Computed values

## amorphous HfO2 between Ti3AlC(001) electrodes, model's 8 Ti atoms bonded to four Al, one C and one O in the electrode in a stack
PBEsol on r2SCAN geometries results
remark: atoms' shifts narrowly missed their lab check; one small model of the interface; the stack's own moments are left out
mean initial-state Ti 2p BE shift vs. the mean BE inside the electrode: 0.41 eV
lower end of the range of initial-state Ti 2p XPS shifts relative to the mean line within the electrode: 0.10 eV
highest Ti 2p binding energy shift without final-state screening, with zero at the mean line in the electrode interior: 0.66 eV